Simulation summary

compound  space group  method  result
cubic In₂Mn₆B  Fm3̄m  r2SCAN  density ρ 6.92 g cm⁻³; ΔE vs. competing phases 32 meV atom⁻¹; cohesive energy 3.47 eV per atom; density of states at the Fermi energy 0.37 per eV per atom
orthorhombic Ge₈SbTe  Cmc2₁  r2SCAN+D4  density ρ 5.30 g cm⁻³